4H-SiC [#186], substitutional vanadium on the Si site adjacent to a vacant C site, 4H polytype, charge -2, spin 1/2, on the hexagonal site of C and the quasi-cubic site of Si, about Cs symmetry, nucleus: Si with 4 C at 1.84 to 1.92 Å, 3.26 Å from the atom with the most spin, mean of 2 alike by DFT-HSE06 (remark: the isotropic part lacks core polarization) -> isotropic hyperfine interaction with the ²⁹Si nucleus -19.6 MHz, ²⁹Si anisotropic hyperfine parameter b (with A∥ = a + 2b) -0.83 MHz
α-quartz SiO<sub>2</sub>, C–Li complex (C<sub>Si</sub>–Li<sub>i</sub>), charge 0, spin 1/2, about C1 symmetry, nucleus: Si with 4 O at 1.60 to 1.66 Å, 2.69 Å from the atom with the most spin by r2SCAN on HSE06 geometries (remark: the isotropic part lacks core polarization) -> isotropic hyperfine interaction with the ²⁹Si nucleus -13.5 MHz, ²⁹Si anisotropic hyperfine parameter b (with A∥ = a + 2b) -1.71 MHz
zinc-blende SiGe [F-43m], B on Si's site next to interstitial F, an ordered alloy, charge -1, spin 1/2, about C3v symmetry, nucleus: Si with 4 Ge at 2.39 to 2.40 Å, 5.55 Å from the atom with the most spin, mean of 3 alike by r2SCAN on HSE06 geometries (remark: this charge is never the stable one; probably depends on the cell's size; the isotropic part lacks core polarization) -> isotropic hyperfine interaction with the ²⁹Si nucleus -36.7 MHz, ²⁹Si anisotropic hyperfine parameter b (with A∥ = a + 2b) -2.49 MHz
diamond cubic Si [Fd-3m], Au on Si's site next to Ga on Si's site, charge -1, spin 1/2, about Cs symmetry, nucleus: Si with 3 Si at 2.32 to 2.37 Å and 1 Au at 2.39 Å, with the most spin, mean of 2 alike by DFT-HSE06 (remark: the isotropic part lacks core polarization) -> isotropic hyperfine interaction with the ²⁹Si nucleus -108 MHz, ²⁹Si anisotropic hyperfine parameter b (with A∥ = a + 2b) -23.1 MHz
beta-Si3N4 [P63/m], Ge on Si's site next to Hf on Si's site, charge -1, spin 1/2, about C1 symmetry, nucleus: Si with 4 N at 1.65 to 1.74 Å, 3.09 Å from the atom with the most spin by DFT-HSE06 (remark: this charge is never the stable one; the isotropic part lacks core polarization) -> isotropic hyperfine interaction with the ²⁹Si nucleus -56.3 MHz, ²⁹Si anisotropic hyperfine parameter b (with A∥ = a + 2b) -2.95 MHz